Calculated properties

| compound | symmetry | functional | ε(0) | lab value |
|---|---|---|---|---|
| LiCaN | P4/nmm | r2SCAN | 26 | - |
| Li2CdF4 | Cmmm | r2SCAN | 7 | - |
| Rb2PtF6 | P-3m1 | r2SCAN | 6 | - |
| TlPO3 | P-421c | r2SCAN+rVV10 | 16 | - |
| rhombohedral Bi2Se3 | R-3m | r2SCAN+D4 | 59 | static permittivity = 96 (in the basal plane, 298 K, free-carrier (Drude) part separated, infrared reflectance oscillator fit) |
| Tl2ThSnTe4 | C2/m | r2SCAN+rVV10 | 33 | - |
| LuOAt | Pmmn | r2SCAN+D4 | 9 | - |
| PbZrO3 | R3c | r2SCAN | 58 | PbZrO3 (Pbam): static permittivity = 200 (ceramic, at 1 MHz) |
| PbWO3(TeO3) | Cm | r2SCAN | 19 | - |
| Li2AlCl5 | P-1 | r2SCAN+rVV10 | 6 | - |
| PbICl | Pnma | r2SCAN+rVV10 | 69 | - |
| Mg3SiO4F2 | Pnma | r2SCAN | 6 | - |
| TlGe2SbSe6 | P1 | r2SCAN+rVV10 | 19 | - |
| ZrTiGeO6 | P312 | r2SCAN | 45 | - |
| V2O5 | P1 | r2SCAN | 48 | V2O5 (Pmmn): static permittivity = 13.84 |
| Ta3O7F | Cmm2 | r2SCAN+rVV10 | 62 | - |